First-principles data

[DFT (LDA)] polar orthorhombic HfO2 (space group Pca2₁), (111) film, -3% biaxial strain, lowest-barrier unconstrained switching path found, 32 f.u. (remark: not checked against measurements; the path passes a structure below both polar states): ferroelectric switching energy barrier = 20.7 meV per formula unit
[DFT (LDA)] polar orthorhombic ZrO2 (space group Pca2₁), (111) film, +1% biaxial strain, homogeneous switching with exchange of the polar and spacer layers (remark: not checked against measurements): ferroelectric switching energy barrier = 36.2 meV per formula unit, ½ΔP on switching, c-axis component = 54.1 μC/cm²
[r²SCAN+rVV10] polar orthorhombic (Pca21) Hf0.5Zr0.5O2 with Sc on 6.25% of the cation sites and compensating vacancies on 1.56% of the O sites, (111) film at +2% biaxial strain, one quasi-random Hf15Zr15Sc2O63 cell, uniform polarization reversal with the polar and spacer layers swapping roles (remark: not checked against measurements): ferroelectric switching energy barrier = 32.8 meV per formula unit, ΔE(reversed − initial), same dopant site occupancy = 4.5 meV per formula unit, ½ΔP on switching, c-axis component = 44.3 μC/cm², out-of-plane spontaneous polarisation = 25.1 μC/cm²
[HSE06 on r²SCAN+rVV10 geometries] ZrO2 (polar orthorhombic Pca2₁) doped with Zn on 9.38% of the cation sublattice and charge-balanced by vacancies on 4.69% of O sites, fully relaxed, one Zr29Zn3O61 SQS, lowest unconstrained polarization switching pathway found for 32 f.u. (remark: not checked against measurements): ferroelectric switching energy barrier = 46.9 meV per formula unit